Computed values

crystal & space group & case & method & remark & result \\
\hline
B4C & Cm & interstitial Mo, with the pure elements as reservoirs & rev-vdW-DF2 with HSE06 band edges & a lower state may be missing; not checked against measurements & formation energy with the Fermi level at midgap 6.64 eV; most stable charge state with the Fermi level at midgap 0.00 e \\
rhombohedral barium titanium oxide & - & $\mathrm{H_{O}}$, each chemical potential set to the energy per atom of the pure element & rev-vdW-DF2 with HSE06 band edges & not checked against measurements & formation energy with the Fermi level at midgap 3.03 eV; most stable charge state with the Fermi level at midgap 1 e \\
GaAl7N8 & Cm & interstitial Ti, an ordered alloy, with the pure elements as reservoirs & r2SCAN with HSE06 band edges & a lower state may be missing; not checked against measurements & formation energy with the Fermi level at midgap 5.35 eV; most stable charge state with the Fermi level at midgap 2 e \\
c-boron arsenide & - & $\mathrm{Cl_{As}}$, each chemical potential set to the energy per atom of the pure element & rev-vdW-DF2 with HSE06 band edges & not checked against measurements & formation energy with the Fermi level at midgap 3.93 eV; most stable charge state with the Fermi level at midgap 1 e \\
monoclinic zirconium oxide & #14 & $\mathrm{Mn_{Zr}}$, each chemical potential set to the energy per atom of the pure element & r2SCAN with HSE06 band edges & not checked against measurements & formation energy with the Fermi level at midgap 6.20 eV; most stable charge state with the Fermi level at midgap -1 e \\
ferroelectric LN & #161 & $\mathrm{Ni_{i}}$, each chemical potential set to the energy per atom of the pure element & rev-vdW-DF2 with HSE06 band edges & a lower state may be missing; not checked against measurements & formation energy with the Fermi level at midgap 0.51 eV; most stable charge state with the Fermi level at midgap 2 e \\
B-tantalum(V) oxide & - & $\mathrm{Pt_{Ta}}$, each chemical potential set to the energy per atom of the pure element & HSE06 & a hybrid suits this metal reservoir poorly; not checked against measurements & formation energy with the Fermi level at midgap 9.37 eV; most stable charge state with the Fermi level at midgap -1 e; formation energy at the VBM for charge state +2 8.64 eV; formation energy at the VBM for charge state 0 10.31 eV; formation energy at the VBM for charge state -1 11.75 eV; formation energy at the VBM for charge state -2 15.39 eV \\
cubic diamond (carbon) & - & $\mathrm{Sb_{C}}$, each chemical potential set to the energy per atom of the pure element & HSE06 & not converged with the cell's size; not checked against measurements & formation energy with the Fermi level at midgap 14.58 eV; most stable charge state with the Fermi level at midgap 1 e; formation energy at the VBM for charge state +1 11.93 eV; formation energy at the VBM for charge state 0 16.82 eV \\
ordered Sc$_{0.125}$Al$_{0.875}$N & #8 & $\mathrm{Ga_{Al}}$, ordered alloy, Wyckoff position 2a, coordinated by 4 N at an average distance of 1.91 Å, chemical potentials referenced to the elemental phases & rev-vdW-DF2 with HSE06 band edges & not checked against measurements & formation energy with the Fermi level at midgap 1.96 eV; most stable charge state with the Fermi level at midgap 0.00 e \\
α-germanium monotelluride & - & $\mathrm{Re_{Ge}}$, each chemical potential set to the energy per atom of the pure element & r2SCAN+rVV10 with HSE06 band edges & not checked against measurements & formation energy with the Fermi level at midgap 2.62 eV; most stable charge state with the Fermi level at midgap 0.00 e \\
α-Ga2O3 & R-3c & Sb on Ga's site, with the pure elements as reservoirs & HSE06 & not checked against measurements & formation energy with the Fermi level at midgap 1.23 eV; most stable charge state with the Fermi level at midgap 2 e; formation energy at the VBM for charge state +2 -3.40 eV; formation energy at the VBM for charge state 0 4.38 eV \\
cubic scandium(III) oxide & - & $\mathrm{As_{Sc}}$, site 8a, first shell 6 × O at 2.12 Å on average, μ$_i$ = μ$_i$(elemental) & rev-vdW-DF2 with HSE06 band edges & not checked against measurements & formation energy with the Fermi level at midgap 7.11 eV; most stable charge state with the Fermi level at midgap 0.00 e \\
zinc blende ZnSe & #216 & $\mathrm{Li_{i}}$, each chemical potential set to the energy per atom of the pure element & r2SCAN with HSE06 band edges & a lower state may be missing; not checked against measurements & formation energy with the Fermi level at midgap -0.96 eV; most stable charge state with the Fermi level at midgap 1 e \\
HfSiO$_4$ (hafnium orthosilicate) & #141 & $\mathrm{Sn_{Hf}}$, each chemical potential set to the energy per atom of the pure element & rev-vdW-DF2 with HSE06 band edges & not checked against measurements & formation energy with the Fermi level at midgap 6.64 eV; most stable charge state with the Fermi level at midgap 0.00 e \\
zircon (ZrSiO$_4$) & - & $\mathrm{W_{i}}$, each chemical potential set to the energy per atom of the pure element & HSE06 & a lower state may be missing; a hybrid suits this metal reservoir poorly; not checked against measurements & formation energy with the Fermi level at midgap 6.00 eV; most stable charge state with the Fermi level at midgap 2 e; formation energy at the VBM for charge state +5 -9.01 eV; formation energy at the VBM for charge state +3 -3.59 eV; formation energy at the VBM for charge state +2 -0.45 eV; formation energy at the VBM for charge state +1 3.77 eV \\
corundum (aluminium oxide) & - & $\mathrm{Zr_{Al}}$, each chemical potential set to the energy per atom of the pure element & HSE06 & a hybrid suits this metal reservoir poorly; not checked against measurements & formation energy with the Fermi level at midgap 0.99 eV; most stable charge state with the Fermi level at midgap 1 e; formation energy at the VBM for charge state +1 -3.07 eV; formation energy at the VBM for charge state 0 3.05 eV; formation energy at the VBM for charge state -1 10.38 eV; formation energy at the VBM for charge state -2 18.39 eV \\
baddeleyite-type hafnium dioxide & - & $\mathrm{As_{O}}$, 4e Wyckoff site, 3 Hf + 1 O neighbours, mean distance 2.19 Å, chemical potentials set to the elemental phases & r2SCAN with HSE06 band edges & not checked against measurements & formation energy with the Fermi level at midgap 8.70 eV; most stable charge state with the Fermi level at midgap 1 e \\
Pb2ZrTiO6 & R3m & interstitial C, with the pure elements as reservoirs & HSE06 & a lower state may be missing; not checked against measurements & formation energy with the Fermi level at midgap 1.73 eV; most stable charge state with the Fermi level at midgap 4 e; formation energy at the VBM for charge state +4 -6.13 eV; formation energy at the VBM for charge state -2 9.78 eV \\
indium(III) antimonide-I & - & $\mathrm{Y_{In}}$, each chemical potential set to the energy per atom of the pure element & rev-vdW-DF2 with HSE06 band edges & an unsure finite-size correction; not checked against measurements & formation energy with the Fermi level at midgap -0.50 eV; most stable charge state with the Fermi level at midgap 0.00 e \\
ordered In$_{0.125}$Al$_{0.875}$N & #8 & $\mathrm{Hf_{Al}}$, ordered alloy, 4-fold N-coordinated 4b site, mean host bond length 1.89 Å, pure-element chemical potentials & r2SCAN with HSE06 band edges & a lower state may be missing; not checked against measurements & formation energy with the Fermi level at midgap 0.03 eV; most stable charge state with the Fermi level at midgap 1 e \\
zinc blende Ge$_{0.5}$Si$_{0.5}$ & #216 & $\mathrm{H_{i}}$, each chemical potential set to the energy per atom of the pure element & HSE06 & not checked against measurements & formation energy with the Fermi level at midgap 1.49 eV; most stable charge state with the Fermi level at midgap -1 e; formation energy at the VBM for charge state +1 1.05 eV; formation energy at the VBM for charge state -1 2.04 eV \\
rutile stannic oxide & #136 & $\mathrm{Ce_{Sn}}$, each chemical potential set to the energy per atom of the pure element & rev-vdW-DF2 with HSE06 band edges & not checked against measurements & formation energy with the Fermi level at midgap -3.76 eV; most stable charge state with the Fermi level at midgap 0.00 e \\
CuAu-ordered GaAlAs2 & P-4m2 & Li on Al's site, an ordered alloy, with the pure elements as reservoirs & HSE06 & not checked against measurements & formation energy with the Fermi level at midgap 1.32 eV; most stable charge state with the Fermi level at midgap -2 e; formation energy at the VBM for charge state 0 2.52 eV; formation energy at the VBM for charge state -1 2.67 eV; formation energy at the VBM for charge state -2 3.17 eV \\
trigonal Te & P3121 & interstitial Li, with the pure elements as reservoirs & rev-vdW-DF2 with HSE06 band edges & an unsure finite-size correction; a lower state may be missing; not checked against measurements & formation energy with the Fermi level at midgap -0.99 eV; most stable charge state with the Fermi level at midgap 1 e \\
β-molybdenum disilicide & - & $\mathrm{Ag_{i}}$, each chemical potential set to the energy per atom of the pure element & rev-vdW-DF2 with HSE06 band edges & an unsure finite-size correction; a lower state may be missing; not checked against measurements & formation energy with the Fermi level at midgap 7.47 eV; most stable charge state with the Fermi level at midgap 1 e \\
2H-tungsten diselenide & #194 & $\mathrm{Sn_{Se}}$, each chemical potential set to the energy per atom of the pure element & r2SCAN+rVV10 with HSE06 band edges & not checked against measurements & formation energy with the Fermi level at midgap 3.21 eV; most stable charge state with the Fermi level at midgap -1 e \\
ordered Hf$_{0.5}$Zr$_{0.5}$O$_2$ & #65 & $\mathrm{Ta_{Zr}}$, each chemical potential set to the energy per atom of the pure element & rev-vdW-DF2 with HSE06 band edges & not checked against measurements & formation energy with the Fermi level at midgap 1.13 eV; most stable charge state with the Fermi level at midgap 1 e \\
alpha-arsenic(III) selenide & - & $\mathrm{N_{Se}}$, Wyckoff 4e, CN = 2 (As), ⟨d⟩ = 2.41 Å, μ = μ(pure element) for each species & HSE06 & not checked against measurements & formation energy with the Fermi level at midgap 1.83 eV; most stable charge state with the Fermi level at midgap -1 e; formation energy at the VBM for charge state +1 1.66 eV; formation energy at the VBM for charge state -1 2.86 eV \\
Ta$_3$N$_5$ (tantalum(V) nitride) & #63 & $\mathrm{Ge_{Ta}}$, Wyckoff position 8f, coordinated by 6 N at 2.09 Å on average, all Δμ = 0 & rev-vdW-DF2 with HSE06 band edges & not checked against measurements & formation energy with the Fermi level at midgap 4.68 eV; most stable charge state with the Fermi level at midgap -1 e \\
wurtzite indium(III) nitride & #186 & $\mathrm{Mg_{In}}$, each chemical potential set to the energy per atom of the pure element & HSE06 & an unsure finite-size correction; not checked against measurements & formation energy with the Fermi level at midgap 0.22 eV; most stable charge state with the Fermi level at midgap -1 e; formation energy at the VBM for charge state 0 0.42 eV; formation energy at the VBM for charge state -1 0.56 eV \\
bixbyite indium sesquioxide & #206 & $\mathrm{Gd_{In}}$, 24d Wyckoff site, 6-fold oxygen coordination, average distance 2.19 Å, chemical potentials equal to those of the pure elements & r2SCAN with HSE06 band edges & the guest's 4f shell is frozen; not checked against measurements & formation energy with the Fermi level at midgap -4.29 eV; most stable charge state with the Fermi level at midgap 0.00 e \\
cristobalite-like germanium diselenide & #122 & $\mathrm{Si_{Ge}}$, each chemical potential set to the energy per atom of the pure element & r2SCAN+rVV10 with HSE06 band edges & not checked against measurements & formation energy with the Fermi level at midgap -0.61 eV; most stable charge state with the Fermi level at midgap 0.00 e \\